DFT results

H2 adsorbed on O-terminated TiN(111) (a complete O layer on the sites of the next N layer, H on a third of the O) carrying the product of O-H* + MoOF₄ → O-MoOF₃* + HF (supercell area of 0.93 nm²) was studied in r²SCAN+rVV10 (remark: not checked against measurements), where its molecular adsorption energy, E(surface + molecule) − E(surface) − E(molecule) equals -0.10 eV.

The reaction [C4H10O2Si]H* + Ru(EtCp)2 → [C4H10O2Si]Ru(EtCp)* + EtCpH (Ru(EtCp)2 = bis(ethylcyclopentadienyl)ruthenium) at a full inhibitor layer of butyltrihydroxysilane (bound by Si(nBu)(OH)3 + H* → SiC4H11O2* + H2O; 2.8 per nm²), less one molecule per cell, on amorphous SiO₂ surface with an OH density of 4.1 nm⁻² (10 Pa gas pressure, 1.45 nm² cell) was studied in transition-state theory on r²SCAN+rVV10 (remark: not checked against measurements; one patch of a glass that a learned potential made; the separated products may be too high; the slab has a lower form; with estimated vibrations), where its base-10 logarithm of the Arrhenius A factor for release of the gaseous product from the surface, in s⁻¹, at 250 °C equals 20.5 and its log10 of the desorption rate constant of the gaseous product in s⁻¹ at 250 °C equals 5.3.

The reaction HfCl4 → HfCl3* + Cl* at a full inhibitor layer of aniline (bound by aniline → C6H6N* + ½ H2; 4.0 per nm²), less one molecule per cell, on (0001) face of ruthenium with atomic oxygen adsorbed in one of every four hcp hollows (2×2 periodicity) (10 Pa gas pressure, 1.76 nm² cell) was studied in transition-state theory on rev-vdW-DF2//r²SCAN+rVV10 (remark: not checked against measurements; from a constrained structure, not a true saddle; with estimated vibrations), where its E_a(from adsorbed state, 250 °C) in the Arrhenius rate law equals 0.13 eV, its log10 of the rate constant from the adsorbed state in s⁻¹ at 250 °C equals 11.9, its log10 k_r (reverse reaction, k_r in s⁻¹) at 250 °C equals 7.7 and its base-10 logarithm of the reactive sticking coefficient, 250 °C equals 0.0.

Within transition-state theory on optB88-vdW//r²SCAN+rVV10, the reaction F* + Hf(NEtMe)4 → NEtMe* + HfF(NEtMe)3 (Hf(NEtMe)4 = tetrakis(ethylmethylamido)hafnium) on amorphous HfO₂ with a surface F density of 6.7 nm⁻² (10 Pa gas pressure, 1.19 nm² cell) (remark: r2SCAN+rVV10 missed its lab check on sticking probabilities; a higher saddle may lie on the way; crowded by its periodic images; one patch of a glass that a learned potential made; the slab has a lower form) is found to have an E_a(from adsorbed state, 250 °C) in the Arrhenius rate law of 0.63 eV, a log10 of the rate constant from the adsorbed state in s⁻¹ at 250 °C of 5.1, a log10 k_r (reverse reaction, k_r in s⁻¹) at 250 °C of 8.3 and a log10(r_fwd / s⁻¹) per site at 250 °C, reverse reaction neglected of 4.0.

Within r²SCAN+rVV10, the reaction [O]* + MoO2Cl2 → Cl* + [O]MoO2Cl* at a full inhibitor layer of pivalic acid (bound by tBuCOOH → C5H9O* + O* + ½ H2; 2.6 per nm²) on clean Mo(110) (supercell area of 1.54 nm²) (remark: not checked against measurements; what leaves is a radical) is found to have an overall energy change of reaction from isolated reactants to isolated products of 3.02 eV.

The reaction HfCp(OMe)3 → Hf(C5H5)(OMe)2* + OMe* (HfCp(OMe)3 = (cyclopentadienyl)trimethoxohafnium) at a full inhibitor layer of aniline (bound by aniline → C6H6N* + ½ H2; 5.4 per nm²), less one molecule per cell, on bare Cu(111) (1.48 nm² cell) was studied in r²SCAN+rVV10 (remark: not checked against measurements; a structure isn't fully relaxed; from a constrained structure, not a true saddle), where its apparent activation energy relative to the separated reactants equals 2.20 eV, its E_a from the adsorbed state equals 2.83 eV and its inhibitor-induced shift in transition-state energy (inhibited minus uninhibited surface, each at its best site) equals 2.95 eV.

The reaction O-H* + MoCl5 → O-MoCl4* + HCl at a full inhibitor layer of trimethoxy(phenyl)silane (bound by SiPh(OMe)3 + H* → SiC8H11O2* + CH4O; 1.8 per nm²), less one molecule per cell, on amorphous Al2O3 with 7.2 OH per nm² (1.11 nm² cell, gas at 10 Pa) was studied in transition-state theory on optB88-vdW//r²SCAN+rVV10 (remark: not checked against measurements; one patch of a glass that a learned potential made; the slab has a lower form; with estimated vibrations), where its E_a(from adsorbed state, 400 °C) in the Arrhenius rate law equals 0.66 eV, its log10 of the rate constant from the adsorbed state in s⁻¹ at 400 °C equals 8.3, its log10 k_r (reverse reaction, k_r in s⁻¹) at 400 °C equals 8.7 and its base-10 logarithm of the reactive sticking coefficient, 400 °C equals 0.0.

Within HSE06-D3(BJ)//r²SCAN+rVV10, the reaction O-[C4H12NSi]* + HfCl4 → O-HfCl3* + [C4H12NSi]Cl at a full inhibitor layer of bis(dimethylamino)dimethylsilane (bound by SiMe2(NMe2)2 + H* → SiC4H12N* + C2H7N; 2.0 per nm²) on amorphous MoO₃ surface bearing 4.1 OH groups per square nanometer, a model of the native oxide on Mo metal (supercell area of 1.46 nm²) (remark: not checked against measurements; an unconfirmed saddle; one patch of a glass that a learned potential made) is found to have an apparent activation energy relative to the separated reactants of 0.20 eV and an E_a from the adsorbed state of 1.13 eV.

Within optB88-vdW//r²SCAN+rVV10, dicarbonyl(cyclopentadienyl)cobalt adsorbed on a full inhibitor layer of aniline (bound by aniline → C6H6N* + ½ H2; 2.0 per nm²), less one molecule per cell, on bare Co(0001) (1.47 nm² cell) (remark: not checked against measurements) is found to have a molecular adsorption energy, E(surface + molecule) − E(surface) − E(molecule) of -2.67 eV.

H2 adsorbed on a full inhibitor layer of octylphosphonic acid (bound by OctPO3H2 → PC8H18O3* + ½ H2; 5.4 per nm²) on clean W(110) (10 Pa gas pressure, 1.48 nm² cell) was studied in transition-state theory on rev-vdW-DF2//r²SCAN+rVV10 (remark: r2SCAN+rVV10 missed its lab check on layers' densities and losses), where its log10 of the equilibrium site occupancy (fraction of sites) by the intact molecule at 250 °C, neglecting reactions equals -10.2.

The reaction Mo(cht)(CO)2* + H2 → MoH(CO)2(cht·H)* on Cu2O(100) with 5.6 bridging OH per nm² (a model of copper's native oxide), carrying the product of Mo(cht)(CO)3 → Mo(cht)(CO)2* + CO (supercell area of 1.43 nm²) was studied in r²SCAN+rVV10 (remark: not checked against measurements; the reference surface relaxed to a lower form), where its E_a from the adsorbed state equals 1.17 eV, its apparent activation energy relative to the separated reactants equals 1.07 eV and its reaction energy from the separated reactants to the adsorbed products equals 0.47 eV.